Computed values

We ran r2SCAN ΔSCF on r2SCAN+rVV10 geometries on a C atom (in C2H6ClO3Si; bonded to 3 H and Si) of the adsorbed product of the step O-SiMe2Cl* + O3 → O-SiMeCl(OOOMe)* (earlier: SiMe2Cl2 binds at O-H and loses Cl as HCl) on α-cristobalite SiO2(101) with 4.9 single silanols per nm² (coverage 0.61 per nm²) (remark: not checked against measurements; the product may have lower forms) and found that its core-level C 1s binding-energy shift (relative to C bonded to 3 H and Si in gaseous SiMe2Cl2) is -0.42 eV, its initial-state part of the C 1s shift (relative to C bonded to 3 H and Si in gaseous SiMe2Cl2) is 0.17 eV and its final-state (screening) part of the C 1s shift (relative to C bonded to 3 H and Si in gaseous SiMe2Cl2) is -0.59 eV.
We ran RPBE ΔSCF on r2SCAN+rVV10 geometries on a C atom (in a molecule with no bond to the surface; bonded to 3 C and Pt) of intact adsorbed Pt(MeCp)Me3 on bare NiAl(110) (coverage 1.08 per nm²) (remark: not checked against measurements; a charge-transfer final state, so the main line may lie higher) and found that its core-level C 1s binding-energy shift (relative to C bonded to 3 C and Pt in gaseous Pt(MeCp)Me3, after adding the adsorbate-free surface's work function) is -0.81 eV.
When a C atom (in C4H12HfN2; bonded to 3 H and N; one of 4 alike) of the adsorbed product of the step O-H* + O-Hf(NMe2)3* → (O)2Hf(NMe2)2* + HNMe2 (earlier: Hf(NMe2)4 binds at O-H and loses NMe2 as HNMe2) on amorphous HfO2 with 6.7 OH groups/nm² (surface coverage 0.84 nm⁻²) is calculated with HSE06 ΔSCF on r2SCAN+rVV10 geometries (remark: not checked against measurements; one small patch, and a learned potential made the glass; the product may have lower forms), the carbon 1s core-electron binding-energy shift relative to C bonded to 3 H and N in gaseous Hf(NMe2)4, averaged over 8 such atoms is -1.27 eV.
When a C atom (in CH3; bonded to 3 H, and to Si of the surface) of reacted SiMe3Cl (split into C2H6ClSi (on C and Si) and CH3 (on Si)) on bare 4H-SiC(11-20) (coverage 0.93 per nm²) is calculated with PBEsol ΔSCF on r2SCAN+rVV10 geometries (remark: not checked against measurements; other products may be lower), the C 1s core-level shift with respect to C bound to 3 H and Si in gaseous trimethylchlorosilane is -1.34 eV.
When a C atom (in C8H21N2Si; bonded to 2 H, C and N; one of 4 alike) of reacted SiH2(NEt2)2 (split into C8H21N2Si (on N and Si) and H (on Si)) on bare β-Si3N4(0001) (coverage 0.67 per nm²) is calculated with r2SCAN ΔSCF on r2SCAN+rVV10 geometries (remark: not checked against measurements; the surface is metastable, as it has a lower form; other products may be lower), the C 1s XPS binding-energy shift from gaseous BDEAS C bonded to 2 H, N and C is 0.62 eV, the initial-state part of the C 1s shift (relative to C bonded to 2 H, N and C in gaseous SiH2(NEt2)2) is 1.89 eV and the final-state (screening) part of the C 1s shift (relative to C bonded to 2 H, N and C in gaseous SiH2(NEt2)2) is -1.27 eV.
We ran RPBE ΔSCF on r2SCAN+rVV10 geometries on a C atom (in C9H15Pt; bonded to 3 H and Pt; 4.0 Å above the adsorbate-free surface's top heavy atom; one of 2 alike) of the adsorbed product of the step Pt(MeCp)Me3 → C9H15Pt* + H* (Pt(MeCp)Me3 dissociates at a C-H bond of the ring's methyl) on (2×2)-O_fcc/Ir(111) at θ_O = 0.25 (surface coverage 0.98 nm⁻²) (remark: not checked against measurements; the product may have lower forms; a charge-transfer final state, so the main line may lie higher) and found that its C 1s XPS chemical shift vs. C bonded to 3 H and Pt in gas-phase (MeCp)PtMe3 (adsorbate-free surface work function added) is 0.20 eV.
We ran RPBE ΔSCF on r2SCAN+rVV10 geometries on a C atom (bonded to H and 2 C; one of 5 alike) of intact adsorbed (benzene)(1,3-cyclohexadiene)ruthenium on O-precovered Ru(0001) (0.25 ML, hcp sites, 2×2) (surface coverage 0.99 nm⁻²) (remark: not checked against measurements; partly dissociated, with a bond stretched by over 18%; at best metastable, as a reacted form is lower) and found that its core-level C 1s binding-energy shift (relative to C bonded to H, 2 C and Ru in gaseous Ru(C6H6)(chd), a mean over 6 such atoms, after adding the adsorbate-free surface's work function) is -1.22 eV.
When a C atom (in C2H5N; bonded to 2 H and N, and to Rh of the surface) of the adsorbed product of the step NMe2* → MeN=CH2* + H* (earlier: NMe2 is adsorbed alone) on bare (111)-oriented rhodium surface (surface coverage 1.01 nm⁻²) is calculated with RPBE ΔSCF on r2SCAN+rVV10 geometries (remark: not checked against measurements; the product may have lower forms), the core-level C 1s binding-energy shift (relative to C bonded to 3 H and N in gaseous HNMe2, after adding the adsorbate-free surface's work function) is -2.30 eV.
We ran r2SCAN ΔSCF on r2SCAN+rVV10 geometries on a C atom (bonded to 2 O and C, and to Ge of the surface) of intact adsorbed CF3COOH on bare Ge(100), with buckled dimers (p(2×2)) (coverage 0.78 per nm²) (remark: not checked against measurements) and found that its BE(C 1s) − BE(C 1s, C bonded to 2 O and C in CF3COOH gas) is -4.85 eV, its C 1s BE shift due to initial-state effects (ref. C bound to 2 O and C in CF3COOH vapour) is -1.27 eV and its relaxation contribution to the C 1s chemical shift, referenced to carbon bonded to 2 O and one C in the free CF3COOH molecule is -3.58 eV.
When a C atom (bonded to 3 H and C; one of 4 alike) of intact adsorbed Hf(NEtMe)4 on bare (110)-oriented tungsten surface (surface coverage 0.67 nm⁻²) is calculated with RPBE ΔSCF on r2SCAN+rVV10 geometries (remark: not checked against measurements; the hole is probably overscreened in this small cell; a charge-transfer final state, so the main line may lie higher), the core-level C 1s binding-energy shift (relative to C bonded to 3 H and C in gaseous Hf(NEtMe)4, after adding the adsorbate-free surface's work function) is 0.01 eV.
We ran HSE06 ΔSCF on r2SCAN+rVV10 geometries on a C atom (in C8H18N2Ni; bonded to 2 N and C) of the adsorbed product of the step Si-H* + Ni(iPr-amd)2 → Si-Ni(iPr-amd)* + HiPr-amd (iPr-amd = N,N'-diisopropylacetamidinato) on H-terminated Si(100)-(2×1) (one H per dimer atom) (surface coverage 0.85 nm⁻²) (remark: not checked against measurements; the product may have lower forms; less sure, as electrons probably drifted into a level that the hole pulls down) and found that its C 1s binding energy shift relative to C bonded to 4 H in gas-phase CH4 is 0.55 eV.
When a C atom (in C5H14NOSn; bonded to 3 H and N; one of 2 alike) of the adsorbed product of the step O-Sn(iPr)(NMe2)2* + H2O → O-Sn(iPr)(NMe2)(OH)* + HNMe2 (earlier: Sn(iPr)(NMe2)3 binds at O-H and loses NMe2 as HNMe2) on hydroxylated wurtzite ZnO(0001), with 5.6 bridging OH per nm² (coverage 0.92 per nm²) is calculated with r2SCAN ΔSCF on r2SCAN+rVV10 geometries (remark: not checked against measurements; the slab has an unscreened polarization field; the product may have lower forms), the core-level C 1s binding-energy shift (relative to C bonded to 3 H and N in gaseous Sn(iPr)(NMe2)3) is -2.20 eV, the initial-state part of the C 1s shift (relative to C bonded to 3 H and N in gaseous Sn(iPr)(NMe2)3) is -1.02 eV and the final-state (screening) part of the C 1s shift (relative to C bonded to 3 H and N in gaseous Sn(iPr)(NMe2)3) is -1.18 eV.
We ran PBEsol ΔSCF on r2SCAN+rVV10 geometries on a C atom (bonded to 2 H, C and P) of intact adsorbed BuPO3H2 on bare (110)-oriented molybdenum surface (surface coverage 0.65 nm⁻²) (remark: not checked against measurements; a charge-transfer final state, so the main line may lie higher) and found that its core-level C 1s binding-energy shift (relative to C bonded to 2 H, C and P in gaseous BuPO3H2, after adding the adsorbate-free surface's work function) is -0.12 eV.
When a C atom (in a molecule with no bond to the surface; bonded to 3 H and C; one of 3 alike) of intact adsorbed (2,4-dimethylpentadienyl)(ethylcyclopentadienyl)ruthenium on amorphous Al2O3 with 7.2 OH groups/nm² (surface coverage 0.90 nm⁻²) is calculated with r2SCAN ΔSCF on r2SCAN+rVV10 geometries (remark: not checked against measurements; one small patch, and a learned potential made the glass; the surface is metastable, as it has a lower form), the core-level C 1s binding-energy shift (relative to C bonded to 3 H and C in gaseous Ru(EtCp)(dmpd), C-C 1.50 Å) is -0.48 eV, the initial-state part of the C 1s shift (relative to C bonded to 3 H and C in gaseous Ru(EtCp)(dmpd), C-C 1.50 Å) is 0.35 eV and the final-state (screening) part of the C 1s shift (relative to C bonded to 3 H and C in gaseous Ru(EtCp)(dmpd), C-C 1.50 Å) is -0.83 eV.
We ran RPBE ΔSCF on r2SCAN+rVV10 geometries on a C atom (bonded to H, N and C, and to Si of the surface) of intact adsorbed pyrrole on bare NiSi(010), in the setting Pnma, whose b is the shortest axis (coverage 0.89 per nm²) (remark: not checked against measurements; the thin slab distorts; the surface is metastable, as it has a lower form) and found that its core-level C 1s binding-energy shift (relative to C bonded to H, N and C in gaseous pyrrole, after adding the adsorbate-free surface's work function) is -0.72 eV.
When a C atom (in C5H7O2; bonded to 3 H and C; one of 2 alike) of reacted acetylacetone (enol) (split into C5H7O2 (on Ga) and H (on O)) on clean β-Ga2O3(010) surface (surface coverage 0.73 nm⁻²) is calculated with r2SCAN ΔSCF on r2SCAN+rVV10 geometries (remark: not checked against measurements; the surface is metastable, as it has a lower form; other products may be lower), the core-level C 1s binding-energy shift relative to C bonded to 3 H and C in gaseous Hacac, a mean over 2 such atoms is 0.03 eV, the initial-state part of the C 1s shift (relative to C bonded to 3 H and C in gaseous Hacac, a mean over 2 such atoms) is 1.18 eV and the final-state (screening) part of the C 1s shift (relative to C bonded to 3 H and C in gaseous Hacac, a mean over 2 such atoms) is -1.15 eV.